Calculated properties

Compound & Space group & Functional & Energy of mixing from MgGeP2 and BeGeP2 in the I-42d structure [meV/atom] \\
\hline
Mg3BeGe4P8 & C2 & LDA & 39.85 \\